At the r²SCAN+rVV10 level, a surface O atom (bonded to 3 Zr, and to Hf of the adsorbate; 1.0 Å below the adsorbate-free surface's top heavy atom) beside the adsorbed product of the step O-Hf(NEtMe)3* + H2O → O-Hf(NEtMe)2(OH)* + HNEtMe (earlier: Hf(NEtMe)4 binds at O-H and loses NEtMe as HNEtMe) on hydroxyl-covered monoclinic ZrO2(-111) with a bridging OH density of 4.5 × 10¹⁴ cm⁻² (coverage 0.75 × 10¹⁴ cm⁻²) (remark: the product may have lower forms) shows a minimum bond distance r_min(O–Zr) of 2.19 Å, a maximum bond distance r_max(O–Zr) of 2.34 Å and an oxygen–hafnium bond distance to the adsorbate of 2.18 Å.